Within DFT-r2SCAN, AlPtFeHf(110) (space group F-43m, cubic) (10.9 Å film) is found to have a surface formation energy of 1.82 J/m². Within DFT-r2SCAN, RhCaP(100) (space group I4_1md, tetragonal) (8.2 Å film) is found to have an electronic density of states near the Fermi level (within about 0.2 eV) of 0.482 states/eV per atom. Within PET-OMat-S (machine-learned potential), ordered RbCl0.8I0.2 (space group I4/mmm, tetragonal) is found to have an atomic volume of 41.1 Å³/atom. Within DFT (LDA), Mn2NbHf (space group P4/mmm, tetragonal) (remark: doubtful: it includes the strain energy of another functional's geometry) is found to have a formation enthalpy of -0.18 eV/atom. Within rMGGAC, Al2Pd(110) (space group Fm-3m, cubic) (6.2 Å film) is found to have a theoretical band-gap energy of 0.00 eV. Within vdW-DF2, a tellurium-on-boron substitution in Pt2B (space group P6_3/mmc, hexagonal) (1 in 8) is found to have an electronic density of states near the Fermi level (within about 0.4 eV) of 0.466 states/eV per atom. Fe2GeO5(010) (space group Cmcm, orthorhombic) (9.8 Å film) was studied in HSE12s, where its largest atomic spin magnetic moment equals 4.186 μB. A zinc-on-gallium substitution (site 2 of 3) in Ga4PtRh3Sr2 (space group P-4m2, tetragonal) (1 in 16) was studied in DFT-HSE06, where its electronic density of states near the Fermi level (within about 0.4 eV) equals 0.305 states/eV per atom. The (001) surface of CsKO (space group C2/m) (6.8 Å film) was studied in DFT-HSE06, where its ionization potential equals 2.54 eV. Within HSE06+D3, a 2D sheet of Te2As2S (space group R-3m, rhombohedral) (3 layers) is found to have an average electron effective mass of 0.09 m0. A neutral native molybdenum interstitial in Pt2MoSi3 (space group Pmc2_1, orthorhombic) (24-atom cell, from the pure elements) was studied in DFT-HSE06 (remark: doubtful: it includes the strain energy of another functional's geometry), where its energy of formation equals 4.21 eV. Within vdW-DF2, SnPb2Mg2S5(11-20) (space group R3m, rhombohedral) (5.9 Å film) (remark: doubtful: it includes the strain energy of another functional's geometry) is found to have a surface formation energy of 0.53 J/m².